First-principles data

| crystal | symmetry | system | functional | result |
|---|---|---|---|---|
| K4LiFe3Cl14 | C2/m | - | r²SCAN+U+rVV10 | modulus of rigidity 14 GPa; Young modulus 36 GPa |
| monoclinic bismuth manganite (BiMnO₃) | #9 | - | HSE06+D3 | formation energy per atom -1.54 eV atom⁻¹ |
| trigonal Ba₅Fe₄KMgO₁₉RbW₂ | #156 | - | r2SCAN | magnetic moment per atom 0.00 μ_B/atom |
| V8WGe | I41/a | (130) surface | r2SCAN | γ_surf 2.83 J/m^2 |